First-principles data

formula, space group, functional, remark, electron effective mass [electron masses]
NaMgScI6, "P312, trigonal", PBEsol, doubtful, 1.46